amorphous-phase Ta3N5, reaction Ta-N + NH3 → Ta-NH2 + H-N of one molecule with one Ta-N bond, one typical site with d(Ta–N) = 2.04 Å, CN(attacked Ta) = 6 N, CN(leaving N) = 4 Ta, ∠Ta–N–Ta = 99°, 112° and 127° to this bond by transition-state theory on r2SCAN+rVV10 (remark: not checked against measurements; a learned potential made the glass; other bonds change too; includes the molecule's move from another atom, where it may react more easily; the attacked bond doesn't fully break; no tunnelling or back reaction) -> log10 of the frequency factor in s⁻¹ at 25 °C, zero-point term included 15.6, log10 of the frequency factor in s⁻¹ at 400 °C, zero-point term included 14.2, log10 of the frequency factor in s⁻¹ at 900 °C, zero-point term included 13.9